ordered In0.8Ga0.2As0.2P0.8 (R3m); r2SCAN; lowest zone-center optical phonon frequency (negative if imaginary): 37.69 cm^-1; isotropic average of the lattice thermal conductivity tensor at 300 K: 21.98 W/mK; lattice thermal conductivity perpendicular to the c axis at 300 K: 24.58 W/mK; directionally averaged lattice thermal conductivity at 300 K without isotope scattering: 22.11 W/mK
Sb2AsS2 (C2/m), at 1 GPa; rVV10; lowest zone-center optical phonon frequency (negative if imaginary): 29.52 cm^-1